Simulation summary

Q: What does HSE06 with spin-orbit coupling give for chalcopyrite-type BeSiP2?
A: The calculated band-gap energy is 1.85 eV.